Computed values

## BaPtZn3 (space group I4mm, No. 107)
HSE06 results
calculated bandgap: 0.00 eV

## ordered Sc0.5Al0.5N (space group P3m1, No. 156)
RS-DDH results
calculated bandgap: 4.54 eV

## BaSrGa (space group F-43m)
HISS results
calculated bandgap: 0.00 eV

## BaCaMg (space group Imma)
HSE12s results
calculated bandgap: 0.00 eV

## In2GaAlAs4 (space group Amm2, No. 38)
r2SCAN results
calculated bandgap: 0.60 eV

## Na2BeS2 (space group Ibam, No. 72)
HSE06 results
calculated bandgap: 4.64 eV

## KIBr2 (space group R-3m)
HSE06 results
calculated bandgap: 2.86 eV

## Mn3SnGe2 (space group P6/mmm, No. 191)
HSE12s results
remark: doubtful: it relaxed to a cell whose proportions differ from the given one's by over 8%
calculated bandgap: 0.00 eV